compound	space group	system	functional	remark	result	expt.
BaF$_5$Sc	P4/mmm	on the lattice of BaYF5	HLE16	-	mean electronic relative permittivity 2.592; long-wavelength refractive index (mean over directions) 1.610; birefringence (extraordinary less ordinary index) -0.100	-
Br$_2$Cl$_2$CsFr	P$\bar{1}$	-	DFT (PBEsol)	-	mean electronic relative permittivity 3.332; long-wavelength refractive index (mean over directions) 1.825	-
greenockite (cadmium sulfide)	-	-	AM05	doubtful	mean electronic relative permittivity 6.087; long-wavelength refractive index (mean over directions) 2.467	electronic permittivity 5.32 (wurtzite, 298 K), refractive index 2.5 (greenockite)
Cu$_3$O$_3$TeV	R3m	-	LDA+U	-	mean electronic relative permittivity 5.656; long-wavelength refractive index (mean over directions) 2.378	-